DFT results

Compound; Space group; Case; Theory; Remark; Formation energy [eV]
CuNiCoSi; F-43m, cubic; neutral antisite nickel on the cobalt sublattice, 32-atom simulation cell, with respect to the elemental phases; r2SCAN meta-GGA; -; -0.40
Mg5Rh6Bi; C2/m; neutral Mg vacancy (site 2 of 3), 36-atom cell, from the pure elements; HSE06 hybrid DFT; doubtful: it includes the strain energy of another functional's geometry; 4.24
Zn3NiPt2La3; P-62m, hexagonal; neutral antisite platinum on the zinc sublattice, 27-atom simulation cell, with respect to the elemental phases; mBEEF; doubtful: it includes the strain energy of another functional's geometry; -0.93
SrNiGe2; P2/m; neutral Ge vacancy (site 3 of 3), 32-atom cell, from the pure elements; r²SCAN+rVV10; -; 1.93